First-principles data

Crystal  Space group  Case  Theory  Result
RbSbO2  C2/c  -  r²SCAN+D3(BJ)-ATM  ⟨ε_∞⟩ 3.390; orientationally averaged refractive index in the long-wavelength limit 1.841
Mg₂Pb₅S₄Se₃  R3m  -  PET-OMat-S (machine-learned potential)  compression modulus 51 GPa
CdI2-type VI₂  -  uniaxial ε_[11̄00] = +3%, ε_⊥ = 0  HSE06+D3  net spin moment 1.0 μ_B/atom
AlB2P3  P3m1  at 8 GPa  hybrid DFT (HSE06)  calculated direct band gap 2.066 eV
CdZn₄STe₄  I4̄  -  MACE-MPA-0 (machine-learned potential)  shear modulus (VRH average) 19.70 GPa; VRH Young's modulus 51.61 GPa; C11 66.90 GPa; C12 31.37 GPa; C13 37.40 GPa; C33 60.51 GPa
WMo4C5  P-6m2  -  DFT-LDA  near-Fermi-level density of states (DOS, window half-width ≈ 0.2 eV) 0.204 states/eV per atom
LaYO₂  R3̄m  at 3 GPa  hybrid DFT (HSE06)  calculated bandgap 0.0 eV
MgBeZn4S6  P3m1  -  DFT (PBEsol)  Θ_D (elastic) 373.8 K